splitting of surface-bound SiH2Cl2 into surface-bound SiHCl2 and one hydrogen adatom on the Si termination of C54-TiSi2(111) precovered with CH3 at an areal density of 10.3 nm⁻², surface cell area 1.36 nm² | harmonic transition-state theory on RPBE//rev-vdW-DF2 (remark: the layer has a lower arrangement that the search missed; the surface itself rearranges; counts from the reactant's rearranged layer; may include a further rebuilding of the surface; the barrier may be too low, as DFT didn't follow the whole path) | log10 of the unblocked reaction probability per gas-surface encounter at 300 °C (no blocking by the layer) -26.0
reaction Ir(C2H4)2(acac)* → Ir(C2H4)2* + acac* on Ir(111) precovered with 11.2 Al per nm², 1.61 nm² cell, acac: acetylacetonate | harmonic transition-state theory on optB88-vdW//rev-vdW-DF2 (remark: the same calculation in rev-vdW-DF2 missed its lab check on clean surfaces' barriers; the surface itself rearranges; the search may have missed a lower arrangement of the layer; DFT didn't follow the whole path; may be too fast, as any rise to the separated fragments isn't counted) | log10 γ at 300 °C, γ = reaction probability per gas-surface collision 0.0
decomposition of adsorbed Ru(CO)5 to adsorbed Ru(CO)4 and CO over the ruthenium (0001) surface with 3.8 preadsorbed CO per square nanometer, surface cell area 1.59 nm² | harmonic transition-state theory on r2SCAN+rVV10//rev-vdW-DF2 (remark: the same calculation in rev-vdW-DF2 missed its lab check on clean surfaces' barriers; the saddle is mainly another motion than the bond's breaking; may be too fast, as any rise to the separated fragments isn't counted) | log10 of the unblocked reaction probability per gas-surface encounter at 300 °C (no blocking by the layer) 0.0
reaction I2* → 2 I* on Si-terminated MnP-type RhSi(011) (axes b < a < c) precovered with 8.8 Cl per nm², surface cell area 1.58 nm² | harmonic transition-state theory on rev-vdW-DF2 (remark: this method missed its lab check on clean surfaces' barriers; the saddle has no imaginary mode on a rigid slab; any barrier to entering the layer is left out) | log10 of the unblocked reaction probability per gas-surface encounter at 300 °C (no blocking by the layer) -2.5
reaction CoCp2* → Co(cyclo[CCHCHCHCH])(Cp)* + H* on Co/Si-terminated CoSi(100) precovered with 1.9 (Cp) per nm², surface cell area 1.56 nm² | harmonic transition-state theory on r2SCAN+rVV10//rev-vdW-DF2 (remark: the same calculation in rev-vdW-DF2 missed its lab check on clean surfaces' barriers; any barrier to entering the layer is left out; the slab's lower magnetic state isn't used; may be too fast, as any rise to the separated fragments isn't counted) | log10 of the unblocked reaction probability per gas-surface encounter at 300 °C (no blocking by the layer) 0.0
surface reaction Si2Cl6(ads) → 2 SiCl3(ads) on Si-terminated Mo3Si(110) with 3.0 CO per nm² coadsorbed, surface cell area 1.35 nm² | harmonic transition-state theory on optB88-vdW//rev-vdW-DF2 (remark: the same calculation in rev-vdW-DF2 missed its lab check on clean surfaces' barriers; any barrier to entering the layer is left out; DFT didn't follow the whole path; may be too fast, as any rise to the separated fragments isn't counted) | log10 of the unblocked reaction probability per gas-surface encounter at 300 °C (no blocking by the layer) -2.5
loss of one H atom from adsorbed HCOOH to the Mo(321) surface, leaving COOH* and H*, at an iodine precoverage of 5.4 atoms per nm², surface cell area 1.11 nm² | harmonic transition-state theory on optB88-vdW//rev-vdW-DF2 (remark: the same calculation in rev-vdW-DF2 missed its lab check on clean surfaces' barriers; the layer rearranges into a higher form than its reference, and a lower one may exist; any barrier to entering the layer is left out; no saddle, as the path falls straight to the products) | log10 of the unblocked reaction probability per gas-surface encounter at 300 °C (no blocking by the layer) -2.4
decomposition of Al(CH3)2Cl* to Al(CH3)Cl* + CH3* on Cl-covered Al/Co-terminated CoAl(110) at 6.6 Cl/nm², surface cell area 0.91 nm² | harmonic transition-state theory on r2SCAN+rVV10//rev-vdW-DF2 (remark: the same calculation in rev-vdW-DF2 missed its lab check on clean surfaces' barriers; the energy of spin polarization is rev-vdW-DF2's; the program warned about an electronic state; the layer rearranges into a higher form than its reference, and a lower one may exist; any barrier to entering the layer is left out; the slab's lower magnetic state isn't used; may be too fast, as any rise to the separated fragments isn't counted) | log10 of the unblocked reaction probability per gas-surface encounter at 300 °C (no blocking by the layer) -5.8
reaction ScCp2Cl* → ScCpCl* + (Cp)* on Al/Sc-terminated Al3Sc(111) precovered with 3.4 CH3CH(CH2)CH3 per nm², surface cell area 2.03 nm² | harmonic transition-state theory on RPBE//rev-vdW-DF2 (remark: DFT didn't follow the whole path; may be too fast, as any rise to the separated fragments isn't counted) | log10 of the unblocked reaction probability per gas-surface encounter at 300 °C (no blocking by the layer) -57.8
the reaction Al(N(CH3)2)3* → Al(N(CH3)2)2* + N(CH3)2* on Al/Ni-terminated NiAl(110) precovered with 3.0 (EtCp) per nm², 1.64 nm² cell | harmonic transition-state theory on r2SCAN+rVV10//rev-vdW-DF2 (remark: the same calculation in rev-vdW-DF2 missed its lab check on clean surfaces' barriers; the layer rearranges into a higher form than its reference, and a lower one may exist; may be too fast, as any rise to the separated fragments isn't counted) | log10 of the unblocked reaction probability per gas-surface encounter at 300 °C (no blocking by the layer) -17.5
reaction RuCl4* → RuCl3* + Cl* on Ru/Si-terminated CsCl-type RuSi(110) precovered with 12.3 H per nm², surface cell area 0.97 nm² | harmonic transition-state theory on r2SCAN+rVV10//rev-vdW-DF2 (remark: the same calculation in rev-vdW-DF2 missed its lab check on clean surfaces' barriers; the saddle has no imaginary mode on a rigid slab; the layer rearranges into a higher form than its reference, and a lower one may exist; may be too fast, as any rise to the separated fragments isn't counted; may be bound too weakly, as this method favours another spin) | log10 of the unblocked reaction probability per gas-surface encounter at 300 °C (no blocking by the layer) 0.0
SiHCl3* → SiHCl2* + Cl* reaction on dmap-precovered (1.9 dmap/nm²) NiSi(111) with Ni/Si termination, 1.54 nm² cell, dmap: 1-dimethylamino-2-propoxide | harmonic transition-state theory on r2SCAN+rVV10//rev-vdW-DF2 (remark: the same calculation in rev-vdW-DF2 missed its lab check on clean surfaces' barriers; the layer has a lower arrangement that the search missed; any barrier to entering the layer is left out; the saddle is mainly another motion than the bond's breaking) | log10 of the unblocked reaction probability per gas-surface encounter at 300 °C (no blocking by the layer) -5.1
reaction Al(N(CH3)2)3* → Al(N(CH3)2)2* + N(CH3)2* on Al-terminated RuAl(100) precovered with 14.9 Al per nm², surface cell area 1.61 nm² | harmonic transition-state theory on optB88-vdW//rev-vdW-DF2 (remark: the same calculation in rev-vdW-DF2 missed its lab check on clean surfaces' barriers; the layer is metastable; may be too fast, as any rise to the separated fragments isn't counted) | log10 γ at 300 °C, γ = reaction probability per gas-surface collision 0.0
MoF6* dissociation into MoF5* and F* on the Si-terminated (112) surface of tetragonal MoSi2 with 19.4 preadsorbed Mo atoms per nm², surface cell area 1.24 nm² | harmonic transition-state theory on optB88-vdW//rev-vdW-DF2 (remark: the same calculation in rev-vdW-DF2 missed its lab check on clean surfaces' barriers; may be too fast, as any rise to the separated fragments isn't counted; further bonds break past the saddle) | log10 γ at 300 °C, γ = reaction probability per gas-surface collision 0.0
reaction AlH3(N(CH3)3)* → AlH2(N(CH3)3)* + H* on Al-terminated Al3Ta(110) precovered with 17.9 Ta per nm², surface cell area 1.4 nm² | harmonic transition-state theory on optB88-vdW//rev-vdW-DF2 (remark: the same calculation in rev-vdW-DF2 missed its lab check on clean surfaces' barriers; no saddle, as the path falls straight to the products; may be too fast, as any rise to the separated fragments isn't counted) | log10 γ at 300 °C, γ = reaction probability per gas-surface collision 0.0
decomposition of O3* into O2* and O* over Rh(211) with MeCp preadsorbed at 1.7 × 10¹⁴ cm⁻², surface cell area 1.78 nm² | harmonic transition-state theory on RPBE//rev-vdW-DF2 (remark: the layer has a lower arrangement that the search missed; no saddle was found on the path) | log10 of the unblocked reaction probability per gas-surface encounter at 300 °C (no blocking by the layer) 0.0
SiH4* → SiH3* + H* on the Si-terminated NiSi2(111) surface with 5.2 CH2CHCH2/nm² preadsorbed, surface cell area 1.15 nm² | harmonic transition-state theory on optB88-vdW//rev-vdW-DF2 (remark: the same calculation in rev-vdW-DF2 missed its lab check on clean surfaces' barriers; the layer has a lower arrangement that the search missed; the surface itself rearranges; the search may have missed a lower arrangement of the layer) | log10 of the unblocked reaction probability per gas-surface encounter at 300 °C (no blocking by the layer) -13.2
surface reaction AlI3(ads) → AlI2(ads) + I(ads) on Al/Rh-terminated RhAl(110) initially covered with 11.9 F adatoms per nm², surface cell area 1.01 nm² | harmonic transition-state theory on optB88-vdW//rev-vdW-DF2 (remark: the same calculation in rev-vdW-DF2 missed its lab check on clean surfaces' barriers; the layer has a lower arrangement that the search missed; the saddle has no imaginary mode on a rigid slab; the surface itself rearranges; counts from the reactant's rearranged layer; may include a further rebuilding of the surface; any barrier to entering the layer is left out; may be too fast, as any rise to the separated fragments isn't counted) | log10 of the unblocked reaction probability per gas-surface encounter at 300 °C (no blocking by the layer) 0.0
reaction AlH3(N(CH3)3)* → AlH2(N(CH3)3)* + H* on Al-terminated Al3Ti(110) precovered with 3.6 CH3CH(CH3)O per nm², surface cell area 1.4 nm² | harmonic transition-state theory on RPBE//rev-vdW-DF2 (remark: the layer rearranges into a higher form than its reference, and a lower one may exist; may be too fast, as any rise to the separated fragments isn't counted) | log10 of the unblocked reaction probability per gas-surface encounter at 300 °C (no blocking by the layer) -17.7
the reaction SiH2Cl2* → SiH2Cl* + Cl* on Si-terminated CoSi2(111) precovered with 9.0 Cl per nm², 1.12 nm² cell | harmonic transition-state theory on rev-vdW-DF2 (remark: this method missed its lab check on clean surfaces' barriers; the barrier may be too high, as the path starts above the reactants' lowest state; may include a further rebuilding of the surface) | log10 of the unblocked reaction probability per gas-surface encounter at 300 °C (no blocking by the layer) -32.3
reaction Ti(CH3)Cl3* → Ti(CH3)Cl2* + Cl* on Al-terminated γ-TiAl(110) precovered with 8.8 Cl per nm², surface cell area 1.37 nm² | harmonic transition-state theory on rev-vdW-DF2 (remark: this method missed its lab check on clean surfaces' barriers; the surface itself rearranges; counts from the reactant's rearranged layer; the top may be too high, as its layer is in a higher form than the reactant's; the search may have missed a lower arrangement of the layer; may include a further rebuilding of the surface; the layer is metastable; only an estimate, as no saddle converged; may be too fast, as any rise to the separated fragments isn't counted) | log10 of the unblocked reaction probability per gas-surface encounter at 300 °C (no blocking by the layer) -26.4
the reaction AlH(CH3)2* → Al(CH3)2* + H* on Al-terminated θ-CuAl2(001) precovered with 2.2 hfac per nm², 1.83 nm² cell, hfac: hexafluoroacetylacetonate | harmonic transition-state theory on rev-vdW-DF2 (remark: this method missed its lab check on clean surfaces' barriers; the layer has a lower arrangement that the search missed; counts from the reactant's rearranged layer; the search may have missed a lower arrangement of the layer) | log10 of the unblocked reaction probability per gas-surface encounter at 300 °C (no blocking by the layer) 0.0